Simulation summary

compound & space group & system & method & E$_{surf}$ [J m-2] \\
\hline
calcium palladium platinum germanide Ca$_2$PdPt$_3$Ge$_4$ & P$\bar{4}$m2 & (112)-oriented surface, outermost layer PtGe, subsurface Ca$_2$PdPtGe$_2$ & r2SCAN & 0.91 \\
scandium boride ScB$_4$ & P4/mbm & (110)-oriented surface, outermost layer a half layer of Sc$_2$B$_2$, subsurface B & r2SCAN & 2.73 \\
barium zinc molybdenum oxide BaZnMo$_2$O$_8$ & P$\bar{3}$m1 & (10$\bar{1}$0)-oriented surface, outermost layer O (out of MoO$_2$), subsurface MoO (out of MoO$_2$) and 2 O & r2SCAN & 0.48 \\
CoNi$_5$ intermetallic & P4/mmm & (103)-oriented surface, outermost layer CoNi$_5$, subsurface CoNi$_5$ & r2SCAN & 2.17 \\